formula  space group  method  K0 [GPa]  observed
CaGa₂O₈Si₂  P-1  r2SCAN+rVV10  82  -
Co₆GaMn₅  P-3m1  DFT-r2SCAN  185  -
C₃N₂Zr₈  C2/m  DFT-r2SCAN  161  -
GaN  -  DFT-r2SCAN  197  bulk modulus = 187 GPa (wurtzite, high-pressure X-ray diffraction)
LaPdSi₂  Cmcm  DFT-r2SCAN  111  -
CoMgN₂Sr  C2/m  DFT-r2SCAN  76  -
K₂MgS₂  Ibam  DFT-r2SCAN  27  -
OSb₃Sr₆  Cmc2₁  r2SCAN+rVV10  30  -